Calculated properties

1. NSZr$_4$, (110)-oriented slab, about 8 Å thick ({100} on the underlying tetragonal axes), with Te for the outermost S: vdW-DF-cx density of states N(E) averaged over approximately E$_F$ ± 0.2 eV 0.754 states/eV per atom
2. Pu2TaRh9 [P-3m1], (0001) surface, 6.8 Å film: r2SCAN average nearest-neighbor distance 2.695 Å, geometric slab thickness excluding atomic radii 4.807 Å, minimum interatomic distance 2.665 Å
3. Sc3URe8 [P3m1], neutral Re-on-Sc antisite (next to 12 Re, 1 Sc and 3 U), 36-atom cell, from the pure elements: PET-OMat-S (machine-learned potential) defect formation energy 2.3 eV
4. tetragonal IrNb$_8$ [#139], (100) surface plane, 4.8 Å film: vdW-DF2 calculated E$_g$ 0.0 eV